[HSE06 hybrid DFT] NiAs-type PtSn (#194), Au substitutional on Sn (Au_Sn), 1 in 16: density of states N(E) averaged over approximately EF ± 0.4 eV = 0.302 states/eV per atom
[HSE12s] Pt (Fm-3m): density of states N(E) averaged over approximately EF ± 0.4 eV = 1.234 states/eV per atom
[optB88-vdW] TiAg2Al9 (#123), Zn substitutional on Ag (Zn_Ag), 1 in 8: density of states N(E) averaged over approximately EF ± 0.4 eV = 0.403 states/eV per atom
[DFT-LDA] Pt5SSe5Te4 (#156): density of states N(E) averaged over approximately EF ± 0.4 eV = 0.343 states/eV per atom
[HISS] In5S8 (#119), Cd substitutional on In (Cd_In) (4-fold site), 1 in 10: density of states N(E) averaged over approximately EF ± 0.4 eV = 0.718 states/eV per atom
[optB88-vdW] delta′-Ti2N (#141), Au substitutional on Ti (Au_Ti), 1 in 20: density of states N(E) averaged over approximately EF ± 0.4 eV = 0.571 states/eV per atom
[r2SCAN meta-GGA] CaZn2AlSi (#119), neutral Zn antisite on the Al site (Zn_Al), 25-atom cell: density of states N(E) averaged over approximately EF ± 0.4 eV = 0.214 states/eV per atom
[optB88-vdW] MnNi3S4 (#215), As substitutional on S (As_S), 1 in 16: density of states N(E) averaged over approximately EF ± 0.4 eV = 0.614 states/eV per atom
[rVV10] La2RhIn8 (#123), Ag substitutional on In (Ag_In) (site 2 of 3), 12.5% Ag (remark: doubtful: the average over energy may be far from the value at the Fermi level itself, and can even change the other way): density of states N(E) averaged over approximately EF ± 0.4 eV = 0.505 states/eV per atom
[rev-vdW-DF2] ZrPt3S2Se6 (#156), neutral S antisite on the Se site (S_Se) (site 1 of 6), 36-atom cell: density of states N(E) averaged over approximately EF ± 0.4 eV = 0.202 states/eV per atom
[HSE06 hybrid DFT] La3IrPt2 (#12), Pd substitutional on Pt (Pd_Pt) (site 2 of 2), 1 in 12: density of states N(E) averaged over approximately EF ± 0.4 eV = 0.484 states/eV per atom
[DFT (PBEsol)] Fe2P-type Pt2Ge, Pd substitutional on Pt (Pd_Pt) (10-fold site), 8.33% Pd (remark: doubtful): density of states N(E) averaged over approximately EF ± 0.4 eV = 0.276 states/eV per atom
[DFT-LDA] Ta2AlC MAX phase (P63/mmc), neutral H interstitial, 32-atom cell: density of states N(E) averaged over approximately EF ± 0.4 eV = 0.315 states/eV per atom
[rev-vdW-DF2] Hf2AlGe4 (#115), Nb substitutional on Hf (Nb_Hf), 1 in 8: density of states N(E) averaged over approximately EF ± 0.4 eV = 0.267 states/eV per atom
[DFT (PBEsol)] Pd2Au3AgIn3 (#189), neutral In antisite on the Au site (In_Au), 27-atom cell: density of states N(E) averaged over approximately EF ± 0.4 eV = 0.335 states/eV per atom
[DFT (PBEsol)] Ca3Pt2Ga9 (#12), Mg substitutional on Ca (Mg_Ca) (16-fold site), 1 in 6: density of states N(E) averaged over approximately EF ± 0.4 eV = 0.311 states/eV per atom
[DFT (PBEsol)] L12 Pt3Al, Si substitutional on Pt (Si_Pt), 8.33% Si: density of states N(E) averaged over approximately EF ± 0.4 eV = 0.246 states/eV per atom
[r2SCAN+D3(BJ)+SOC] Ag3Zn3In (#176): density of states N(E) averaged over approximately EF ± 0.4 eV = 0.235 states/eV per atom
[r2SCAN meta-GGA] Ru2CoNi3Al6 (#156), neutral Co monovacancy (V_Co), 48-atom cell: density of states N(E) averaged over approximately EF ± 0.4 eV = 0.450 states/eV per atom
[PBEsol+SOC] ZrFe4SiGe (#65): density of states N(E) averaged over approximately EF ± 0.4 eV = 0.941 states/eV per atom, maximum local spin moment = 0.992 μ_B, maximum on-site orbital magnetic moment (absolute value) = 0.036 μ_B
[r2SCAN+D3(BJ)] LaTiO3 (#167), Cl substitutional on O (Cl_O), 1 in 18: density of states N(E) averaged over approximately EF ± 0.4 eV = 0.527 states/eV per atom
[AM05] YScSb2 (#166), Hf substitutional on Y (Hf_Y), 1 in 7: density of states N(E) averaged over approximately EF ± 0.4 eV = 0.221 states/eV per atom
[DFT (PBEsol)] HfZr3Co4Zn4 (#8): density of states N(E) averaged over approximately EF ± 0.4 eV = 0.618 states/eV per atom, mixing enthalpy with respect to Cmcm ZrCoZn and Cmcm HfCoZn = 0.686 meV per atom
[SOGGA] Zr6CO (#155), neutral N at an interstitial site (N_i), 32-atom cell: density of states N(E) averaged over approximately EF ± 0.4 eV = 0.818 states/eV per atom
[HSE06 hybrid DFT] Ba3Cu4P4 (#164), As substitutional on P (As_P) (3-fold site), 1 in 12: density of states N(E) averaged over approximately EF ± 0.4 eV = 0.331 states/eV per atom
[WC] CaMgCu (#14): density of states N(E) averaged over approximately EF ± 0.4 eV = 0.569 states/eV per atom
[rev-vdW-DF2] Zr2BrCl5 (#38), Te substitutional on Br (Te_Br), 1 in 4: density of states N(E) averaged over approximately EF ± 0.4 eV = 0.296 states/eV per atom
[DFT (PBEsol)] TaNb3N4 (#25): density of states N(E) averaged over approximately EF ± 0.4 eV = 0.208 states/eV per atom, Voigt–Reuss–Hill shear modulus = 217.6 GPa, Hill Young's modulus EH = 540.1 GPa, Voigt-Reuss-Hill Poisson ratio ν_VRH = 0.241
[HSE06 hybrid DFT] Cu10Sn3 (#176), As substitutional on Sn (As_Sn), 1 in 6: density of states N(E) averaged over approximately EF ± 0.4 eV = 0.182 states/eV per atom
[optPBE-vdW] Pd2AgSn4 (R-3m), Ga substituting for Sn (10-fold site), 1 in 16: density of states N(E) averaged over approximately EF ± 0.4 eV = 0.395 states/eV per atom
[HSEsol] Hf2Nb4CN5 (#156): density of states N(E) averaged over approximately EF ± 0.4 eV = 0.241 states/eV per atom
[r2SCAN+SOC] Y4PtZn2Al (R-3m), Cd substituting for Zn, 1 in 8: density of states N(E) averaged over approximately EF ± 0.4 eV = 0.510 states/eV per atom